DFT-r2SCAN run on ordered Cd0.5Hg0.25Zn0.25S in R3m finished: volume = 24 A^3/atom
DFT-PBEsol run on CuSiP2 in P-4m2 finished: formation energy from the elements = -0.2 eV per atom
DFT-r2SCAN run on Zn2OS in I-42d finished: volume = 15 A^3/atom
DFT-r2SCAN run on In3GaNAs3 in Cm finished: volume = 23 A^3/atom